First-principles data

| Formula | Space group | System | Theory | Remark | Result |
|---|---|---|---|---|---|
| bare Nb(110) | - | ordered monolayer of the phosphonic acid C18H39O3P (R-PO(OH)2 → RPO3H* + ½ H2, R = octadecyl), 5.21 molecules per nm², 2 per cell | BEEF-vdW on rev-vdW-DF2 geometries | this kind of calculation missed its lab check; such changes were mostly too negative | ΔΦ -2.28 eV |
| second transition state in the aqueous cleavage of the Si-H bond of SiH-H on an edge of a ten-atom cage cut from silicon and capped with H, as on a (100) face (a cluster model of silicon) by water (helped by NH3) | - | 3 further explicit waters, etchant at 1 mol/L, associative path; at this point: Si-H breaks and H transfer | B3LYP-D4/C-PCM | - | Si–H_LG distance (LG: leaving group) 1.944 Å; imaginary-mode frequency ν$_{i}$ (magnitude) 1096 cm-1 |
| coherently strained Si$_{0.5}$Ge$_{0.5}$ on (001) silicon | - | Ge atom (bonded to 3 Si at 2.37 to 2.40 Å and 1 Ge at 2.44 Å; 3.9 Å from the defect's centre; 4.9 Å into the Si0.5Ge0.5 from the interface) at a Ge vacancy (charge 0; 2.1 Å into the Si0.5Ge0.5 from the interface) in a stack | PBEsol ΔSCF on HSE06 geometries | atoms' shifts narrowly missed their lab check; one small model of the interface | Ge 2p core-level shift (CLS) from the mean binding energy inside the Si$_{0.5}$Ge$_{0.5}$ in the absence of the defect -0.13 eV; initial-state part of ΔE$_{B}$(Ge 2p) w.r.t. the mean E$_{B}$ of interior sites in Si$_{0.5}$Ge$_{0.5}$ with the defect absent -0.09 eV; screening part of ΔBE(Ge 2p) vs. avg. BE inside defect-free Si$_{0.5}$Ge$_{0.5}$ -0.04 eV |
| tetragonal N3 Ta4 | I4/mmm | Cr interstitial migration, vacancy-ordered rock-salt structure | r2SCAN | - | net atomic charge of Cr from Bader analysis, lowest-energy state 0.07 e; local magnetic moment on Cr in the most stable configuration 0 μ_B; ground-state relaxation volume 12.8 Å^3; minimum Cr-N distance in the ground state 2.19 Å; minimum Cr-Ta distance in the ground state 2.25 Å |
| monoclinic Ga$_{2}$O$_{3}$ | - | C on the O site neighboring N on the O site, charge +1, at a 3-fold site of O, C1 symmetry, local vibrational mode: the highest of 2, mainly a stretch of N-C | PBEsol at r2SCAN's lattice | its lab check passed, but had no case like this | ω$_{harm}$ 1464 cm-1 |
| Ru(0001), with a quarter layer of O in hcp hollows (2×2) | - | C atom (bonded to H and 2 C, and to Ru of the surface; C-C 1.44 to 1.45 Å, C-surface Ru 2.40 Å) of intact adsorbed CpH, coverage 0.99 per nm² | RPBE ΔSCF on r2SCAN+rVV10 geometries | its lab check passed, but had no case like this; a bond of the surface opens | C 1s binding energy (referenced to the Fermi level, calibrated to one measured line) 284.31 eV |
| pristine wurtzite ZnO(10$\bar{1}$0) | - | reaction AlMe2* → AlMe* + Me* (further dissociation; following AlMe3 → AlMe2* + Me*; the grafted Al is bonded to two O and one Zn of the surface), 1.34 nm² cell | transition-state theory on ωB97M-V//r2SCAN+rVV10 | not checked against measurements | log10 k (k in s⁻¹) at 100 °C 5.5; log10 k (k in s⁻¹) at 200 °C 7.4; log10 k (k in s⁻¹) at 300 °C 8.6; log10 k (k in s⁻¹) at 400 °C 9.4 |
| bare α-Al2O3(0001) | - | reaction GaEt3 → GaEt2* + Et* (dissociative adsorption), 1.37 nm² cell | r2SCAN+rVV10 | not checked against measurements | adsorption energy prior to reaction (negative values indicate binding) -2.21 eV; reaction energy ΔE$_{r}$ with respect to the isolated reactants -2.47 eV; ΔE$_{rxn}$ relative to the separated reactants, best site found -2.65 eV |